Calculated properties

Calculations on Fe dopant on the Zn sublattice at the (21-30)-plane 180° domain wall in wurtzite ZnO (IDB* structure, kink-kink separation 2.5 cells, kink-mediated wall motion using the existing kinks, defect charge state q = +1, areal density 1/(89 Å²) on the wall) with PBEsol on r2SCAN+rVV10 geometries (remark: not checked against measurements; uncorrected for its images' field, which can attract the wall) yield a barrier for the wall to step through the defect (easier direction) of 0.478 eV, a barrier for the wall to step through the defect (harder direction) of 0.479 eV, a highest overall climb for the wall to pass the defect (easier direction) of 0.562 eV and a highest overall climb for the wall to pass the defect (harder direction) of 0.562 eV.